DFT results

La8As3PS4 (R-3m, #166) was studied in r²SCAN, where its unit-cell parameter a equals 8.550 angstrom and its c-axis lattice parameter equals 20.81 angstrom.

Within r²SCAN, the point defect Cl_Se (site 2 of 3) in Y6AsSe5 (C2/m, #12) (substitution level 1/15) is found to have a density of states N(E) averaged over approximately EF ± 0.4 eV of 0.457 states/eV per atom.

Within GGA-PBEsol, Sr5SSe4 (I4/mmm, #139) is found to have a Debye temperature from elastic constants of 278.2 K.

Within DFT-LDA, a (100)-oriented surface of ZrTiO4 (P-42_1m, #113) (film 4.7 angstroms in thickness) is found to have an electron affinity (EA) of 4.45 eV.